{"formula": "In6Ag3Sr2", "sg": "P-62m", "xc": "DFT-r2SCAN", "remark": "metallic, and in good metals electrons carry most of the heat", "Pugh's ratio B/G": 2.50, "longitudinal wave velocity [km s⁻¹]": 3.36, "S-wave velocity VS [km s⁻¹]": 1.72, "mean sound speed [km s⁻¹]": 1.92, "ΘD [K]": 192, "lower limit of lattice thermal conductivity [W/(m K)]": 0.43}
{"formula": "Mn2Nb2O7", "sg": "C2/m", "xc": "r²SCAN+U", "Pugh's ratio B/G": 3.36, "longitudinal wave velocity [km s⁻¹]": 5.79, "S-wave velocity VS [km s⁻¹]": 2.67, "mean sound speed [km s⁻¹]": 3.01, "ΘD [K]": 370, "lower limit of lattice thermal conductivity [W/(m K)]": 1.1}
{"formula": "C18H54B2P2Si4", "sg": "P-1", "xc": "r²SCAN+rVV10", "Pugh's ratio B/G": 1.74, "longitudinal wave velocity [km s⁻¹]": 3.83, "S-wave velocity VS [km s⁻¹]": 2.18, "mean sound speed [km s⁻¹]": 2.43, "ΘD [K]": 351, "lower limit of lattice thermal conductivity [W/(m K)]": 1.1}
{"formula": "Pd12Cr3V", "sg": "P4/mmm", "xc": "DFT-r2SCAN", "remark": "metallic, and in good metals electrons carry most of the heat", "Pugh's ratio B/G": 2.71, "longitudinal wave velocity [km s⁻¹]": 4.94, "S-wave velocity VS [km s⁻¹]": 2.46, "mean sound speed [km s⁻¹]": 2.76, "ΘD [K]": 335, "lower limit of lattice thermal conductivity [W/(m K)]": 0.91}